DFT results

Within r²SCAN+rVV10, a (100)-oriented surface of Sc2SbSe (No. 62) (16.9 Å thick) is found to have a surface energy of 1.40 J/m2.
Within r2SCAN meta-GGA, a (001)-oriented surface of PdAu4Ag4 (No. 139) (4.0 Å thick) is found to have a surface energy of 1.19 J/m2.
A (11-20)-oriented surface of ordered Cd0.6Hg0.2Zn0.2S (No. 160) (8.1 Å thick) was studied in r²SCAN+D3(BJ)-ATM, where its surface energy equals 0.47 J/m2.
A (100)-oriented surface of TlHfS2F (No. 11) (15.0 Å thick) was studied in HSE06 hybrid DFT, where its surface energy equals 0.12 J/m2.
Within r2SCAN meta-GGA, a (110)-oriented surface of Heusler ScCu2Ga (4.3 Å thick) is found to have a surface energy of 1.42 J/m2.
Within HSE06 hybrid DFT, the (010) surface of MgCdZnTe3 (Imm2) (11.2 Å film) is found to have a surface energy of 0.28 J/m2.
A (100)-oriented surface of VSn2 (No. 140) (10.0 Å thick) was studied in MACE-MPA-0 (machine-learned potential), where its surface energy equals 1.13 J/m2.
Within DFT-LDA, a (101)-oriented surface of ordered NiGa0.8Al0.2 (No. 123) (8.5 Å thick) (remark: doubtful: it includes the strain energy of another functional's geometry) is found to have a surface energy of 2.44 J/m2.